Formula, Symmetry, Method, Remark, Harmonic mean of the directional hole effective masses [mₑ]
Ge2CO6, "C222, orthorhombic", PBEsol, doubtful, 3.323